Simulation summary

compound; symmetry; method; ΔEf [eV/atom]
CaLaSb; I4/mmm; r2SCAN+rVV10; -1.1
TaVSe4; C2/m; r2SCAN+rVV10; -0.9